Calculated properties

[PBEsol] Li₃BaTa₄O₁₂ (Im-3), point defect Ta_Li×, 40-atom simulation cell, with respect to the elemental phases: formation energy = 4.4 eV
[SevenNet-0 (machine-learned potential)] SrCaZn2As3 (P-1), neutral Ca vacancy, 28-atom cell, from the pure elements: formation energy = 3.2 eV
[LDA] Mo8P5 (Pm), neutral Mo vacancy (site 3 of 8), 26-atom cell, Mo-rich (remark: doubtful: it includes the strain energy of another functional's geometry): formation energy = 2.1 eV
[r2SCAN] In₂Ga₂AsSb₃ (Amm2), point defect V_Ga× (next to 2 As and 2 Sb), 32-atom simulation cell, with respect to the elemental phases: formation energy = 2.5 eV
[r2SCAN+D3(BJ)] TiPt₄S₁₀ (P-3m1), point defect V_S× (site 4 of 5), 45-atom simulation cell, with respect to the elemental phases: formation energy = 2.1 eV
[SG4] Sc₃InAl₂N₆ (Cm), point defect Al_Sc× (site 3 of 3), 36-atom simulation cell, with respect to the elemental phases: formation energy = 1.9 eV
[HSE06] Ba₈AuAg₃ (R-3m), point defect Au_Ag×, 24-atom simulation cell, with respect to the elemental phases (remark: doubtful: it includes the strain energy of another functional's geometry): formation energy = -1.2 eV
[r2SCAN+D4] InGaAl4P6 (P3m1), neutral P vacancy (site 4 of 6), 48-atom cell, from the pure elements: formation energy = 4.6 eV
[PET-OMat-S (machine-learned potential)] WMo₇ (R-3m), point defect V_Mo× (site 1 of 3), in the molybdenum-rich limit, using a cell of 32 atoms: formation energy = 3.0 eV
[PET-MAD-S 1.6 (machine-learned potential)] Pb7S4Se3 (Cm), neutral Se vacancy (site 2 of 3), 42-atom cell, from the pure elements: formation energy = 2.7 eV
[PET-OMat-S (machine-learned potential)] Hf₃Ti₄TaN₈ (R-3m), point defect V_Ti× (site 1 of 2), 32-atom simulation cell, with respect to the elemental phases: formation energy = 2.0 eV
[LDA] CoPt₂Al (P4/mmm), point defect Al_Pt×, 32-atom simulation cell, with respect to the elemental phases (remark: doubtful: it includes the strain energy of another functional's geometry): formation energy = -0.5 eV